Calculated properties

Crystal, Symmetry, Case, Functional, Remark, Result
Mg2Rh, Cmcm, "(110) surface, 12.4 Å film", HISS, -, average DOS within approximately ±0.2 eV of the Fermi level 0.262 states/eV per atom
trigonal Au2SrYZn2(11-20) surface, #164, 4.5 Å film, DFT (r2SCAN), doubtful, average DOS within approximately ±0.2 eV of the Fermi level 0.805 states/eV per atom
monoclinic Nb6Ti2Zr(001) surface, #12, 14.0 Å film, WC, -, average DOS within approximately ±0.2 eV of the Fermi level 1.607 states/eV per atom
trigonal Cu2LaP2, #164, -, rMS-RPBEl, -, average DOS within approximately ±0.2 eV of the Fermi level 0.577 states/eV per atom
tetragonal AuCu4, #87, -, DFT (LDA), -, average DOS within approximately ±0.2 eV of the Fermi level 0.284 states/eV per atom
LaAuZn2, Cmcm, "(001) surface, 6.8 Å film", hybrid DFT (HSE06), -, average DOS within approximately ±0.2 eV of the Fermi level 0.436 states/eV per atom
AlPd2, -, "film with its surfaces parallel to the (001) planes, about 15 Å thick, with Pt for the outermost Pd", DFT (r2SCAN), doubtful, average DOS within approximately ±0.2 eV of the Fermi level 0.274 states/eV per atom
Ga3Sr2Zn6, -, "film with its surfaces parallel to the (10-10) planes, about 13 Å thick (on the ordered crystal's own axes), with Al for the outermost Ga", hybrid DFT (HSE06), -, average DOS within approximately ±0.2 eV of the Fermi level 0.359 states/eV per atom
Co2Ni2Pt, -, "film with its surfaces parallel to the (10-11) planes, about 9 Å thick (on the ordered crystal's own axes)", TM, -, average DOS within approximately ±0.2 eV of the Fermi level 1.082 states/eV per atom; spin polarisation near the Fermi level -67.86 %; highest spin magnetic moment among all atomic sites 2.010 μB
BaCa2Sn, Cmcm, -, DFT (PBEsol), -, average DOS within approximately ±0.2 eV of the Fermi level 0.597 states/eV per atom
tetragonal Ga5MoSc2(100) surface, #107, 6.1 Å film, DFT (PBEsol), -, average DOS within approximately ±0.2 eV of the Fermi level 0.654 states/eV per atom
cubic AlRu2W(110) surface, #225, 8.6 Å film, DFT (PBEsol), -, average DOS within approximately ±0.2 eV of the Fermi level 0.661 states/eV per atom
tetragonal InPd2Tm2, #127, -, r²SCAN+SOC, -, average DOS within approximately ±0.2 eV of the Fermi level 1.390 states/eV per atom; highest spin magnetic moment among all atomic sites 1.518 μB; maximum magnitude of the site-projected orbital moment 0.979 μB
Ca2GeNi2, -, "film with its surfaces parallel to the (100) planes, about 9 Å thick (on the ordered crystal's own axes), with Li for the outermost Ca", HSE03, -, average DOS within approximately ±0.2 eV of the Fermi level 0.473 states/eV per atom
Zr5Te4, I4/m, "(001) surface, 7.6 Å film", r²SCAN+SOC, -, average DOS within approximately ±0.2 eV of the Fermi level 0.898 states/eV per atom
WMo, P4/nmm, "(100) surface, 8.9 Å film", DFT (LDA), doubtful, average DOS within approximately ±0.2 eV of the Fermi level 0.840 states/eV per atom
Mg2Ga, P63/mmc, "(0001) surface, 14.4 Å film", r²SCAN+D4, -, average DOS within approximately ±0.2 eV of the Fermi level 0.368 states/eV per atom
monoclinic AgPt4, #12, -, r²SCAN+rVV10, -, average DOS within approximately ±0.2 eV of the Fermi level 1.326 states/eV per atom
tetragonal MgMo2Si2(100) surface, #127, 13.2 Å film, r²SCAN+SOC, -, average DOS within approximately ±0.2 eV of the Fermi level 0.562 states/eV per atom
ZrTi5C6, C2/m, "(010) surface, 9.3 Å film", r²SCAN+SOC, -, average DOS within approximately ±0.2 eV of the Fermi level 0.303 states/eV per atom
BaLa3, -, "film with its surfaces parallel to the (11-20) planes, about 11 Å thick, with Ca for the outermost Ba", DFT (PBEsol), -, average DOS within approximately ±0.2 eV of the Fermi level 1.702 states/eV per atom
trigonal Al6Au3Co(11-20) surface, #156, 6.3 Å film, DFT (r2SCAN), doubtful, average DOS within approximately ±0.2 eV of the Fermi level 0.421 states/eV per atom
orthorhombic Mo3NbV, #63, -, hybrid DFT (HSE06), -, average DOS within approximately ±0.2 eV of the Fermi level 0.462 states/eV per atom
monoclinic Al2Ca3Ga4, #12, -, DFT (PBEsol), -, average DOS within approximately ±0.2 eV of the Fermi level 0.379 states/eV per atom; polycrystalline shear modulus in the Voigt-Reuss-Hill approximation 36.46 GPa; Hill Young's modulus EH 88.48 GPa; isotropic Poisson ratio (VRH) 0.213; polycrystalline longitudinal sound velocity 5.070 km/s; isotropic aggregate VS 3.060 km/s
tetragonal Cr2Si2Yb, #139, -, OFR2, 4f moments left out, average DOS within approximately ±0.2 eV of the Fermi level 0.710 states/eV per atom; spin polarisation near the Fermi level 20.98 %; highest spin magnetic moment among all atomic sites 0.121 μB
tetragonal AlMnV4(110) surface, #123, 6.3 Å film, DFT (PBEsol), doubtful, average DOS within approximately ±0.2 eV of the Fermi level 1.218 states/eV per atom; spin polarisation near the Fermi level -10.70 %; highest spin magnetic moment among all atomic sites 0.926 μB
Pt2Sn, I4/mmm, "(100) surface, 9.8 Å film", DFT (PBEsol), -, average DOS within approximately ±0.2 eV of the Fermi level 0.449 states/eV per atom
rhombohedral SSc2Te(11-20) surface, #160, 5.6 Å film, DFT (r2SCAN), -, average DOS within approximately ±0.2 eV of the Fermi level 0.641 states/eV per atom
orthorhombic AgAu5Sc6(010) surface, #65, 21.5 Å film, r²SCAN+SOC, -, average DOS within approximately ±0.2 eV of the Fermi level 0.735 states/eV per atom
Ti4AuZnC2, P-6m2, -, r²SCAN+SOC, -, average DOS within approximately ±0.2 eV of the Fermi level 0.640 states/eV per atom
ZrTiSi4, P-1, "(010) surface, 5.0 Å film", HSEsol, -, average DOS within approximately ±0.2 eV of the Fermi level 0.227 states/eV per atom
tetragonal CoIr8, #139, -, LDA+SOC, -, average DOS within approximately ±0.2 eV of the Fermi level 1.024 states/eV per atom